Computed values

We ran r2SCAN+D4 on Na3Li(SO4)2·6H2O in R3c and found that its elastic stiffness constant C33 is 60.6 GPa, its elastic stiffness constant C44 is 15.0 GPa and its elastic stiffness constant C66 is 17.4 GPa.
We ran r2SCAN+D4 on K4 Nb2 S11 in Pca21 and found that its formation energy from the elements is -1.08 eV per atom.